First-principles data

crystal & symmetry & case & method & remark & surface energy [J m⁻²] \\
\hline
(110)-oriented ZrRuTe surface & F4̄3m, cubic & - & r2SCAN & - & 1.40 \\
(202̄1)-oriented ZrNiAl-type LaPtSn surface & - & - & r2SCAN & - & 1.01 \\
(123̄0)-oriented CsMo₃S₃ surface & P6₃/m, hexagonal & - & r2SCAN & - & 0.25 \\
(101̄7)-oriented PbSi₄Te₄Se surface & R3m, rhombohedral & - & r2SCAN+rVV10 & - & 0.41 \\
Cu2ZnSiS4 & Pmn21 & (010) surface & r2SCAN & - & 0.29 \\
MnPd15Se32 & P-1 & (1-10) surface & r2SCAN & perhaps lowered by a distortion & 0.57 \\
(110)-oriented Fe₅Co₃ surface & Im3̄m, cubic & - & r2SCAN & - & 2.71 \\
(012)-oriented CsCuSe₄ surface & P2₁2₁2₁, orthorhombic & - & r2SCAN+rVV10 & may be polar & 0.32 \\
(100)-oriented TlMg₁₆Ga₇P₈N₃₂ surface & Cm, monoclinic & - & r2SCAN & - & 1.55 \\
(213)-oriented AgPN₂ surface & I4̄2d, tetragonal & - & r2SCAN & may be polar & 1.64 \\
(112̄0)-oriented SmCdGa surface & P6̄2m, hexagonal & - & r2SCAN & - & 1.22 \\
(101̄)-oriented Y₂RhZn surface & P2₁/m, monoclinic & - & r2SCAN & - & 1.07 \\
(112̄0)-oriented BaPd₃Cu₂ surface & P6/mmm, hexagonal & - & r2SCAN+rVV10 & - & 1.56 \\
Ta2Mn3Ru & P63/mmc & (10-12) surface & r2SCAN & - & 2.72 \\
(111)-oriented Tl₂PdBr₄ surface & P4/mmm, tetragonal & - & r2SCAN+rVV10 & - & 0.20 \\
(111)-oriented CrCoPt₂ surface & P4/mmm, tetragonal & - & r2SCAN & - & 1.86 \\
(120)-oriented Ni₃B surface & Pnma, orthorhombic & non-spin-polarized & PBEsol & - & 2.88 \\
ScPtIn & P-62m & (20-21) surface & r2SCAN & - & 1.32 \\
(241̄)-oriented Hf₄C₃ surface & C2/c, monoclinic & - & r2SCAN & - & 2.06 \\
(101̄0)-oriented La₇CrTi₈Sb₈O₄₈ surface & P312, trigonal & - & r2SCAN & may be polar & 1.30 \\
(310)-oriented Nb₄MoSn₂Si surface & I4/mcm, tetragonal & - & r2SCAN & - & 2.01 \\
(001)-oriented Sc₃Se₂S₂ surface & C2/m, monoclinic & - & r2SCAN+rVV10 & - & 0.63 \\
(110)-oriented Co₅Al₃ surface & Cmmm, orthorhombic & - & r2SCAN & - & 2.55 \\
(11̄0)-oriented Lu₁₇Al₆RuO₃₆ surface & P1, triclinic & - & r2SCAN & may be polar & 1.55 \\
(010)-oriented orthorhombic perovskite CaZrS₃ surface & - & - & r2SCAN & - & 0.64 \\
(131̄)-oriented MnAsS₃ surface & C2/m, monoclinic & - & r2SCAN+rVV10 & - & 0.56 \\
(113)-oriented CsYS₄ surface & P4/nbm, tetragonal & - & r2SCAN+rVV10 & - & 0.52 \\
Y8Sc7InO24 & P-1 & (201) surface & r2SCAN & - & 1.39 \\
(001)-oriented KCuZrS₃ surface & Cmcm, orthorhombic & - & r2SCAN+rVV10 & - & 0.68 \\
(101̄4)-oriented Y₂InSe surface & R3̄m, rhombohedral & - & r2SCAN+rVV10 & - & 0.90 \\
ScSnO & P4/nmm & (101) surface & r2SCAN & - & 0.76 \\
VMoO2 & Pc & (001) surface & r2SCAN+U+rVV10 & - & 1.28 \\